Simulation summary

compound	space group	functional	result
orthorhombic Nb2Co7	Fmmm, No. 69	DFT (r2SCAN)	maximum phonon frequency 383 cm-1; width of the widest forbidden frequency range between phonon bands 0 cm-1
antiperovskite Co3InN	-	DFT (r2SCAN)	maximum phonon frequency 628 cm-1; average phonon frequency ⟨ω⟩ 257 cm-1; ΘD from the first moment of the phonon DOS 494 K; width of the widest forbidden frequency range between phonon bands 122 cm-1
CePd2Ge2	I4/mmm	DFT (r2SCAN)	maximum phonon frequency 244 cm-1; average phonon frequency ⟨ω⟩ 128 cm-1; ΘD from the first moment of the phonon DOS 245 K; width of the widest forbidden frequency range between phonon bands 23 cm-1; zero-point vibrational energy (ZPVE) 23.7 meV/atom; cv at 298 K 0.241 J g⁻¹ K⁻¹